DFT results

harmonic transition-state theory on RPBE//rev-vdW-DF2 run on the reaction Zr(CH3NCH2)(N(CH3)2)2(Cp)* → Zr(N(CH3)2)2(Cp)* + CH3NCH2* on Al-terminated D023-ZrAl3(110) finished: lg(k_fwd/s⁻¹) at 200 °C = 3.2, lg(k_fwd/s⁻¹) at 300 °C = 4.8, lg(k_fwd/s⁻¹) at 400 °C = 5.8, common logarithm of the rate constant of the back reaction in s⁻¹ per site, at 300 °C and unit coverages = -0.1
harmonic transition-state theory on rev-vdW-DF2 run on the reaction Ni(iPr-amd)2* → Ni(CH3CH(CH2)NC(CH3)NCH(CH3)CH3)(iPr-amd)* + H* on Al/Ni-terminated NiAl(110) precovered with 2.4 CH3 per nm², 1.64 nm² cell, iPr-amd: N,N'-diisopropylacetamidinate (remark: this method missed its lab check on clean surfaces' barriers; DFT didn't follow the whole path; may be too fast, as any rise to the separated fragments isn't counted) finished: lg(k_fwd/s⁻¹) at 200 °C = 4.2, lg(k_fwd/s⁻¹) at 300 °C = 5.8, lg(k_fwd/s⁻¹) at 400 °C = 7.0
harmonic transition-state theory on RPBE//rev-vdW-DF2 run on elementary step cyclo[CH2CH2CH2CHCHCH]* → 1,3-CHD* + H* over Rh(100), chd: 1,3-cyclohexadiene finished: lg(k_fwd/s⁻¹) at 200 °C = 9.0, lg(k_fwd/s⁻¹) at 300 °C = 9.7, lg(k_fwd/s⁻¹) at 400 °C = 10.2, common logarithm of the rate constant of the back reaction in s⁻¹ per site, at 300 °C and unit coverages = 7.4
harmonic transition-state theory on RPBE//rev-vdW-DF2 run on reaction Cu(hfac)(cod)* → Cu(cyclo[CCH2CH2CHCHCH2CH2CH])(hfac)* + H* on Al-terminated θ-CuAl2(001), cod: 1,5-cyclooctadiene, hfac: hexafluoroacetylacetonate (remark: a bond is so stretched that an adsorbate may be little more than its pieces; a lower path, on which other bonds change too, may exist; it probably has a faster way to split) finished: lg(k_fwd/s⁻¹) at 200 °C = -1.8, lg(k_fwd/s⁻¹) at 300 °C = 0.7, lg(k_fwd/s⁻¹) at 400 °C = 2.5
harmonic transition-state theory on r²SCAN+rVV10//rev-vdW-DF2 run on cleavage of AlH(CH3)2* into Al(CH3)2* + H* on a RuAl(100) slab terminated by Al and pre-covered by 6.5 CH3 per nm², slab cell with a surface area of 1.07 nm² (remark: the same calculation in rev-vdW-DF2 missed its lab check on clean surfaces' barriers; the barrier may be too high, as the path starts above the reactants' lowest state; the layer rearranges into a higher form than its reference, and a lower one may exist) finished: lg(k_fwd/s⁻¹) at 200 °C = -2.4, lg(k_fwd/s⁻¹) at 300 °C = 0.4, lg(k_fwd/s⁻¹) at 400 °C = 2.3, log10(sr) at 300 °C, with sr the reactive sticking coefficient without blocking by the layer = -6.2
harmonic transition-state theory on optB88-vdW//rev-vdW-DF2 run on reaction Hf(NH3)Cp2Cl2* → Hf(NH2)Cp2Cl2* + H* on Hf/N-terminated HfN(100) (remark: the same calculation in rev-vdW-DF2 missed its lab check on barriers; the barrier may be far too high, as the path may not begin at the reactant's lowest pose; only an estimate, as no saddle converged) finished: lg(k_fwd/s⁻¹) at 200 °C = 7.7, lg(k_fwd/s⁻¹) at 300 °C = 8.6, lg(k_fwd/s⁻¹) at 400 °C = 9.2
harmonic transition-state theory on rev-vdW-DF2 run on OC(O)CCO(ads) → CC(O)O(ads) + CO(ads) on Ir(100) (remark: this method missed its lab check on barriers) finished: lg(k_fwd/s⁻¹) at 200 °C = 9.1, lg(k_fwd/s⁻¹) at 300 °C = 9.8, lg(k_fwd/s⁻¹) at 400 °C = 10.2, common logarithm of the rate constant of the back reaction in s⁻¹ per site, at 300 °C and unit coverages = 0.5
harmonic transition-state theory on RPBE//rev-vdW-DF2 run on loss of one H atom from adsorbed AlHCl to the surface, forming AlCl* and H*, on Al-terminated Ni2Al3(10-11) finished: lg(k_fwd/s⁻¹) at 200 °C = 9.3, lg(k_fwd/s⁻¹) at 300 °C = 9.9, lg(k_fwd/s⁻¹) at 400 °C = 10.4, common logarithm of the rate constant of the back reaction in s⁻¹ per site, at 300 °C and unit coverages = 7.2
harmonic transition-state theory on RPBE//rev-vdW-DF2 run on the reaction Ru(CH2CHCHCH2)(PhEt)* → Ru(CH2CHCHCH)(PhEt)* + H* on Ru(0001) precovered with 10.1 H per nm², 1.59 nm² cell, PhEt: ethylbenzene (remark: an adsorbate's ring lies on the surface, and has nearly left its metal; the search may have missed a lower arrangement of the layer; may be too fast, as any rise to the separated fragments isn't counted) finished: lg(k_fwd/s⁻¹) at 200 °C = 4.6, lg(k_fwd/s⁻¹) at 300 °C = 5.9, lg(k_fwd/s⁻¹) at 400 °C = 6.9
harmonic transition-state theory on rev-vdW-DF2 run on reaction cyclo[CCCHCHCHCH]* → CCHCHCHCHC* on Mo/Si-terminated tetragonal MoSi2(110) (remark: this method missed its lab check on barriers) finished: lg(k_fwd/s⁻¹) at 200 °C = -7.1, lg(k_fwd/s⁻¹) at 300 °C = -3.5, lg(k_fwd/s⁻¹) at 400 °C = -0.9, log10(k_−1/s⁻¹), reverse step, T = 300 °C = -4.3
harmonic transition-state theory on RPBE//rev-vdW-DF2 run on the reaction Co(tmeda)Cl2* + SiI3* → Co(tmeda)Cl* + SiClI3* on Si-terminated CoSi2(111), tmeda: tetramethylethylenediamine (remark: close to its periodic image, so may depend on the cell's size; the path may rise further; the barrier may be far too high, as the path may not begin at the reactant's lowest pose; only an estimate, as no saddle converged) finished: base-10 logarithm of the per-site forward rate constant in s⁻¹ at 200 °C and unit coverages = -10.0, base-10 logarithm of the per-site forward rate constant in s⁻¹ at 300 °C and unit coverages = -6.1, base-10 logarithm of the per-site forward rate constant in s⁻¹ at 400 °C and unit coverages = -3.3
harmonic transition-state theory on RPBE//rev-vdW-DF2 run on reaction SiH3OC(CH3)(CHC(CH3)(O))* → SiH2OC(CH3)(CHC(CH3)(O))* + H* on Ni/Si-terminated NiSi(010) (axes b < a < c) (remark: a lower, chelated state may have been missed; the barrier may be too low, as DFT didn't follow the whole path) finished: lg(k_fwd/s⁻¹) at 200 °C = 11.9, lg(k_fwd/s⁻¹) at 300 °C = 12.1, lg(k_fwd/s⁻¹) at 400 °C = 12.3
harmonic transition-state theory on optB88-vdW//rev-vdW-DF2 run on reaction Pt(CH3)2(cod)* + H* → Pt(CH3)(cod)* + CH4* on Pt(111), cod: 1,5-cyclooctadiene (remark: the same calculation in rev-vdW-DF2 missed its lab check on barriers) finished: base-10 logarithm of the per-site forward rate constant in s⁻¹ at 200 °C and unit coverages = 4.4, base-10 logarithm of the per-site forward rate constant in s⁻¹ at 300 °C and unit coverages = 5.9, base-10 logarithm of the per-site forward rate constant in s⁻¹ at 400 °C and unit coverages = 7.0, common logarithm of the rate constant of the back reaction in s⁻¹ per site, at 300 °C and unit coverages = -1.1
harmonic transition-state theory on r²SCAN+rVV10//rev-vdW-DF2 run on bond-breaking step MoOF4* → MoF4* + O* on zinc-precovered molybdenum (110), 14.3 Zn nm⁻², slab cell with a surface area of 1.12 nm² (remark: the same calculation in rev-vdW-DF2 missed its lab check on clean surfaces' barriers; DFT didn't follow the whole path; may be too fast, as any rise to the separated fragments isn't counted) finished: lg(k_fwd/s⁻¹) at 200 °C = -6.1, lg(k_fwd/s⁻¹) at 300 °C = -2.8, lg(k_fwd/s⁻¹) at 400 °C = -0.6, log10 γ at 300 °C, γ = reaction probability per gas-surface collision = -2.2
harmonic transition-state theory on rev-vdW-DF2 run on the reaction CH3CHCH* → CH3CCH* + H* on Si/Ti-terminated Ti5Si3(0001) (remark: this method missed its lab check on barriers; the program warned about an electronic state; no saddle, as the path falls straight to the products) finished: lg(k_fwd/s⁻¹) at 200 °C = 12.5, lg(k_fwd/s⁻¹) at 300 °C = 12.5, lg(k_fwd/s⁻¹) at 400 °C = 12.4, common logarithm of the rate constant of the back reaction in s⁻¹ per site, at 300 °C and unit coverages = -4.5
harmonic transition-state theory on r²SCAN+rVV10//rev-vdW-DF2 run on reaction Pt(CH2CHCH2)2* + H* → Pt(CH2CHCH2)* + CH3CHCH2* on Si-terminated PtSi(011) (axes b < a < c) precovered with 2.5 H per nm², slab cell with a surface area of 1.58 nm² (remark: the same calculation in rev-vdW-DF2 missed its lab check on clean surfaces' barriers; the barrier may be too low, as DFT didn't follow the whole path; DFT didn't follow the whole path; may be too fast, as any rise to the separated fragments isn't counted) finished: base-10 logarithm of the per-site forward rate constant in s⁻¹ at 200 °C and unit coverages = -6.9, base-10 logarithm of the per-site forward rate constant in s⁻¹ at 300 °C and unit coverages = -3.4, base-10 logarithm of the per-site forward rate constant in s⁻¹ at 400 °C and unit coverages = -0.9
harmonic transition-state theory on r²SCAN+rVV10//rev-vdW-DF2 run on reaction Ti(CH3)2Cp2* → Ti(CH3)2(Cp)* + (Cp)* on Si-terminated C54-TiSi2(111) precovered with 3.9 N(CH3)2 per nm², slab cell with a surface area of 1.82 nm² (remark: the same calculation in rev-vdW-DF2 missed its lab check on clean surfaces' barriers; the search may have missed a lower arrangement of the layer; a lower path may have been missed; only an estimate, as no saddle converged; may be too fast, as any rise to the separated fragments isn't counted) finished: lg(k_fwd/s⁻¹) at 200 °C = -14.8, lg(k_fwd/s⁻¹) at 300 °C = -9.4, lg(k_fwd/s⁻¹) at 400 °C = -5.6, log10(sr) at 300 °C, with sr the reactive sticking coefficient without blocking by the layer = -21.9
harmonic transition-state theory on optB88-vdW//rev-vdW-DF2 run on bond scission of adsorbed SiIOH that gives OH* and SiI* on the Si-terminated (110) surface of Mo5Si3 (remark: the same calculation in rev-vdW-DF2 missed its lab check on barriers; the barrier may be too low, as DFT didn't follow the whole path) finished: lg(k_fwd/s⁻¹) at 200 °C = 3.3, lg(k_fwd/s⁻¹) at 300 °C = 4.9, lg(k_fwd/s⁻¹) at 400 °C = 6.0, common logarithm of the rate constant of the back reaction in s⁻¹ per site, at 300 °C and unit coverages = 6.9
harmonic transition-state theory on RPBE//rev-vdW-DF2 run on CH3CH2CH2CH* → CH3CH2CH2C* + H* on Al/Cu-terminated η2-CuAl(001) (axes b < c < a) finished: lg(k_fwd/s⁻¹) at 200 °C = -5.0, lg(k_fwd/s⁻¹) at 300 °C = -1.8, lg(k_fwd/s⁻¹) at 400 °C = 0.5, common logarithm of the rate constant of the back reaction in s⁻¹ per site, at 300 °C and unit coverages = 3.0
harmonic transition-state theory on RPBE//rev-vdW-DF2 run on reaction IrCl(CO)3* → IrCl(CO)2* + CO* on Si-terminated IrSi(011) (axes b < a < c) precovered with 3.8 N(CH3)2 per nm², slab cell with a surface area of 1.57 nm² (remark: it may split as it lands; the saddle has no imaginary mode on a rigid slab; may be too fast, as any rise to the separated fragments isn't counted; the reactant is unbound in this method, so this means little) finished: lg(k_fwd/s⁻¹) at 200 °C = 12.3, lg(k_fwd/s⁻¹) at 300 °C = 12.3, lg(k_fwd/s⁻¹) at 400 °C = 12.3
harmonic transition-state theory on optB88-vdW//rev-vdW-DF2 run on the reaction Al(CH3)3* → Al(CH3)2* + CH3* on Al-terminated Al3Ta(110) precovered with 17.2 Al per nm², 1.4 nm² cell (remark: the same calculation in rev-vdW-DF2 missed its lab check on clean surfaces' barriers; the surface itself rearranges) finished: lg(k_fwd/s⁻¹) at 200 °C = 10.7, lg(k_fwd/s⁻¹) at 300 °C = 11.0, lg(k_fwd/s⁻¹) at 400 °C = 11.2, common logarithm of the rate constant of the back reaction in s⁻¹ per site, at 300 °C and unit coverages = 11.4, log10 γ at 300 °C, γ = reaction probability per gas-surface collision = -0.1
harmonic transition-state theory on optB88-vdW//rev-vdW-DF2 run on SiH3Cl(ads) → SiH2Cl(ads) + H(ads) on Ni-terminated δ-Ni2Si(100) (axes b < a < c), Cl-precovered at 5.7 nm⁻², slab cell with a surface area of 1.05 nm² (remark: the same calculation in rev-vdW-DF2 missed its lab check on clean surfaces' barriers; the layer rearranges into a higher form than its reference, and a lower one may exist; the barrier may be too high, as the path starts above the reactants' lowest state) finished: lg(k_fwd/s⁻¹) at 200 °C = 9.1, lg(k_fwd/s⁻¹) at 300 °C = 9.8, lg(k_fwd/s⁻¹) at 400 °C = 10.3
harmonic transition-state theory on r²SCAN+rVV10//rev-vdW-DF2 run on SiH3SiHSiH3* dissociation into SiH3SiH* + SiH3* on the silicon-terminated (210) surface of TiSi (b < c < a setting) (remark: the same calculation in rev-vdW-DF2 missed its lab check on barriers; an adsorbate has partly split) finished: lg(k_fwd/s⁻¹) at 200 °C = 7.6, lg(k_fwd/s⁻¹) at 300 °C = 8.5, lg(k_fwd/s⁻¹) at 400 °C = 9.1